Computed values

PBEsol run on Ba1 Bi1 Na1 O6 Ti1 (F-43m) (remark: doubtful) finished: hole effective mass (harmonic mean over directions) = 1.284 m_e
revTPSS run on La2Sn2O7 pyrochlore, -1% uniaxial strain along [001] finished: hole effective mass (harmonic mean over directions) = 1.017 m_e, E_strained − E_unstrained = 0.964 meV atom⁻¹, uniaxial stress σ (positive in tension) = -1.940 GPa
r²SCAN run on Na2 Ni1 O2 (Immm), -1% biaxial strain in the (100) plane finished: hole effective mass (harmonic mean over directions) = 3.436 m_e, E_strained − E_unstrained = 1.450 meV atom⁻¹, average in-plane stress (tensile positive) = -1.958 GPa
optB88-vdW run on C7H4BrNS (P21), at 4.5 GPa finished: hole effective mass (harmonic mean over directions) = 2.027 m_e
HSE06 run on α-NiMoO4 (C2/m), +0.8% biaxial strain in the (100) plane (remark: doubtful) finished: hole effective mass (harmonic mean over directions) = 1.755 m_e
rev-vdW-DF2 run on Hf1 O4 Zr1 (P-4m2), -1.2% biaxial strain in the (001) plane (remark: doubtful) finished: hole effective mass (harmonic mean over directions) = 1.228 m_e
PBEsol run on Ba1 Bi2 O6 (C2/c) (remark: doubtful: it relaxed to a cell whose proportions differ from the given one's by over 8%) finished: hole effective mass (harmonic mean over directions) = 2.056 m_e
LAK run on C2 Ni1 O6 Pb1 (R-3m), at 2.5 GPa finished: hole effective mass (harmonic mean over directions) = 3.244 m_e, maximum local spin moment = 1.754 Bohr magnetons